| crystal | system | functional | remark | log10[k(100 °C)/s⁻¹], starting from the adsorbed state | log10[k(200 °C)/s⁻¹], starting from the adsorbed state | log10[k(300 °C)/s⁻¹], starting from the adsorbed state | log10[k(400 °C)/s⁻¹], starting from the adsorbed state |
|---|---|---|---|---|---|---|---|
| α-cristobalite SiO2(101) with 4.9 single silanols per nm² | reaction O-Cu(acac)* + HCOOH → O-Cu(O2CH)* + Hacac (co-reactant's ligand exchange; following O-H* + Cu(acac)2 → O-Cu(acac)* + Hacac; the grafted Cu is bonded to one O of the surface), 1.63 nm² cell | transition-state theory on rev-vdW-DF2//r2SCAN+rVV10 | r2SCAN+rVV10 missed its lab check on barriers; a higher saddle may lie on the way; the products lie above the transition state | -0.6 | 2.3 | 4.2 | 5.6 |